Calculated properties

Task: estimate the r²SCAN+rVV10 result for Nb2CoRh (C2/m) (remark: doubtful: the cell and its end members may not have kept one structure).
Answer: energy of mixing from NbRh and NbCo in the Pmma structure 34.50 meV/atom